Computed values

BaCaAg2Sn2 (space group Imm2), -2.25% biaxial strain in the (100) plane | mBEEF | density of states within about 0.2 eV of the Fermi level 0.270 states/eV per atom | energy relative to the unstrained cell 8.336 meV/atom | mean in-plane stress, positive in tension -2.078 GPa
BaCu2Al3 (space group P6/mmm) | rMGGAC | density of states within about 0.2 eV of the Fermi level 0.339 states/eV per atom